Compound	Symmetry	Method	Result
Fe4Mn2GeSi	P-4m2, no. 115	r2SCAN meta-GGA	3d-projected local density of states at the Fermi level per eV per manganese atom 0.78; 3d-projected local density of states at the Fermi level per eV per iron atom 0.54; 4s-projected local density of states at the Fermi level per eV per germanium atom 0.039; 4p-projected local density of states at the Fermi level per eV per germanium atom 0.26; 3p-projected local density of states at the Fermi level per eV per silicon atom 0.25
Ru3La2Si5	Ibam, no. 72	r2SCAN meta-GGA	5d-projected local density of states at the Fermi level per eV per lanthanum atom 0.25; 4f-projected local density of states at the Fermi level per eV per lanthanum atom 0.043; 4d-projected local density of states at the Fermi level per eV per ruthenium atom 0.36; 3p-projected local density of states at the Fermi level per eV per silicon atom 0.15
AuSb2O6	P21/c, no. 14	r2SCAN meta-GGA	5d-projected local density of states at the Fermi level per eV per gold atom 0.38; 5s-projected local density of states at the Fermi level per eV per antimony atom 0.015; 5p-projected local density of states at the Fermi level per eV per antimony atom 0.010; 2p-projected local density of states at the Fermi level per eV per oxygen atom 0.065
VZnEu2O2S2	P3m1, no. 156	r2SCAN meta-GGA	5d-projected local density of states at the Fermi level per eV per europium atom 0.042; 4f-projected local density of states at the Fermi level per eV per europium atom 1.07; 3d-projected local density of states at the Fermi level per eV per zinc atom 0.001; 3d-projected local density of states at the Fermi level per eV per vanadium atom 0.26; 2p-projected local density of states at the Fermi level per eV per oxygen atom 0.031; 3p-projected local density of states at the Fermi level per eV per sulfur atom 0.010
Sr6As3F	Cmc21	r2SCAN+rVV10	4d-projected local density of states at the Fermi level per eV per strontium atom 0.37; 4s-projected local density of states at the Fermi level per eV per arsenic atom 0.021; 4p-projected local density of states at the Fermi level per eV per arsenic atom 0.14; 2p-projected local density of states at the Fermi level per eV per fluorine atom 0.030
Pt5GaSb	P4/mmm	r2SCAN meta-GGA	5d-projected local density of states at the Fermi level per eV per platinum atom 0.16; 4s-projected local density of states at the Fermi level per eV per gallium atom 0.005; 4p-projected local density of states at the Fermi level per eV per gallium atom 0.10; 5s-projected local density of states at the Fermi level per eV per antimony atom 0.006; 5p-projected local density of states at the Fermi level per eV per antimony atom 0.039
Zn5PdLa6	Cmmm, no. 65	r2SCAN meta-GGA	5d-projected local density of states at the Fermi level per eV per lanthanum atom 1.34; 4f-projected local density of states at the Fermi level per eV per lanthanum atom 0.13; 4d-projected local density of states at the Fermi level per eV per palladium atom 0.22; 3d-projected local density of states at the Fermi level per eV per zinc atom 0.020
Cu4Hf3Si6	I4/mmm, no. 139	r2SCAN meta-GGA	5d-projected local density of states at the Fermi level per eV per hafnium atom 0.40; 3d-projected local density of states at the Fermi level per eV per copper atom 0.064; 3p-projected local density of states at the Fermi level per eV per silicon atom 0.16
Zn3AgPt4Sr2	P-4m2, no. 115	r2SCAN meta-GGA	4d-projected local density of states at the Fermi level per eV per strontium atom 0.15; 5d-projected local density of states at the Fermi level per eV per platinum atom 0.12; 4d-projected local density of states at the Fermi level per eV per silver atom 0.038; 3d-projected local density of states at the Fermi level per eV per zinc atom 0.007
CuPdMgLa	R3m, no. 160	r2SCAN meta-GGA	5d-projected local density of states at the Fermi level per eV per lanthanum atom 1.01; 4f-projected local density of states at the Fermi level per eV per lanthanum atom 0.098; 4d-projected local density of states at the Fermi level per eV per palladium atom 0.12; 3d-projected local density of states at the Fermi level per eV per copper atom 0.059
CuMo4Nb5	P4/mmm, no. 123	r2SCAN meta-GGA	4d-projected local density of states at the Fermi level per eV per niobium atom 0.67; 4d-projected local density of states at the Fermi level per eV per molybdenum atom 0.65; 3d-projected local density of states at the Fermi level per eV per copper atom 0.29
AuNi4S8	F-43m, no. 216	r2SCAN meta-GGA	3d-projected local density of states at the Fermi level per eV per nickel atom 0.60; 5d-projected local density of states at the Fermi level per eV per gold atom 0.13; 3p-projected local density of states at the Fermi level per eV per sulfur atom 0.38
Mg2Pd5ZnSi2	P4/mbm	r2SCAN meta-GGA	4d-projected local density of states at the Fermi level per eV per palladium atom 0.26; 3d-projected local density of states at the Fermi level per eV per zinc atom 0.012; 3p-projected local density of states at the Fermi level per eV per silicon atom 0.53
Y3Ru2Si4	C2/m	r2SCAN meta-GGA	4d-projected local density of states at the Fermi level per eV per yttrium atom 0.49; 4d-projected local density of states at the Fermi level per eV per ruthenium atom 0.56; 3p-projected local density of states at the Fermi level per eV per silicon atom 0.23
Zn3Au6Sr	P21/c, no. 14	r2SCAN meta-GGA	4d-projected local density of states at the Fermi level per eV per strontium atom 0.46; 5d-projected local density of states at the Fermi level per eV per gold atom 0.064; 3d-projected local density of states at the Fermi level per eV per zinc atom 0.006
AlZrMn2	Fm-3m, no. 225	r2SCAN meta-GGA	3d-projected local density of states at the Fermi level per eV per manganese atom 0.76; 4d-projected local density of states at the Fermi level per eV per zirconium atom 0.85; 3p-projected local density of states at the Fermi level per eV per aluminum atom 0.36